Computed values

Q: What does r2SCAN+SOC give for trigonal Bi4PbTe7 in P-3m1, trigonal (remark: The undoped crystal's own electrons and holes change the coefficient by 10 μV/K or more up to 10¹⁹ per cm³ at 300 K, up to 10²⁰ at 600 K and up to 10²⁰ at 900 K, and the second set's often at heavier doping and lower temperature too. Those values, of which some even have their sign reversed, hang on the gap, and on giving electrons and holes the same relaxation time. r2SCAN usually makes a gap too narrow. HSE06 gives these bands a gap of 0.07 eV)?
A: The undoped conductivity over relaxation time (a, 300 K) is 0.63 ×10¹⁸ per Ω m s, the undoped conductivity over relaxation time (a, 600 K) is 3.4 ×10¹⁸ per Ω m s, the undoped conductivity over relaxation time (a, 900 K) is 7.0 ×10¹⁸ per Ω m s, the undoped conductivity over relaxation time (c, 300 K) is 0.10 ×10¹⁸ per Ω m s, the undoped conductivity over relaxation time (c, 600 K) is 0.59 ×10¹⁸ per Ω m s and the undoped conductivity over relaxation time (c, 900 K) is 1.3 ×10¹⁸ per Ω m s.

Task: estimate the DFT-r2SCAN result for monoclinic Ba2O8Ru3 in C2/m, monoclinic (remark: without LO-TO splitting).
Answer: top optical phonon 618 cm-1